Calculated properties

orthorhombic SnCd2O4, (010) facet, 14.9 Å thick
functional: DFT (PBEsol)
ionization potential: 5.94 eV

trigonal Ga3PAs2 (P3m1), (11-20) facet, 7.9 Å thick
functional: DFT-LDA
ionization potential: 5.16 eV

rhombohedral ZnHgSeTe (R3m), (11-20) facet, 8.8 Å thick
functional: DFT (PBE)
ionization potential: 5.31 eV

rhombohedral CdCs4AsP (R3m), (11-20) facet, 15.5 Å thick
functional: r2SCAN meta-GGA
ionization potential: 2.38 eV

trigonal K2O (P-3), (0001) facet, 4.5 Å thick
functional: DFT (PBE)
ionization potential: 1.66 eV

trigonal Zn2SSe (P3m1), (11-20) facet, 7.9 Å thick
functional: RPBE
ionization potential: 5.95 eV

Ge2TeS, nanosheet
functional: SCAN
ionization potential: 4.46 eV

tetragonal SiGe (I-4m2), (100) facet, 7.8-Å-thick slab passivated with hydrogen
functional: DFT (PBEsol)
ionization potential: 4.54 eV